Crystal, Method, Compression modulus [GPa], experiment
diamond-cubic Ge, DFT-PBE, 59, bulk modulus = 77.2 GPa (isothermal)